Computed values

Q: What does ωB97X-D3(BJ) give for the reactant complex of the gas-phase ligand exchange YCp3 + AlH3 → YHCp2 + AlH2Cp (singlet)?
A: The Y–C distance (bond broken in the reaction) is 2.67 Å, the MBO(Y–C) for the bond broken during the reaction is 1.26, the Al–H distance (bond broken in the reaction) is 1.59 Å, the MBO(Al–H) for the bond broken during the reaction is 0.95, the distance between the Y and H atoms that become bonded in the reaction is 5.30 Å and the Mayer bond order of the Y–H bond formed in the reaction is 0.00.